Computed values

With hybrid DFT (HSE06), we obtain for the point defect C_N in hexagonal BN (at the measured lattice, charge 0, spin 1/2, about D3h symmetry, nucleus: B with 2 N at 1.44 Å and 1 C at 1.51 Å, 1.51 Å from the atom with the most spin, mean of 3 alike) a nuclear quadrupole coupling constant of ¹¹B of 4.17 MHz, an EFG asymmetry parameter η of 0.24, a Voronoi spin population of the atom of 0.040 electrons, a s-orbital spin population in the atom's PAW sphere of -0.003 electrons and an integrated p spin density inside the atomic PAW sphere of 0.007 electrons.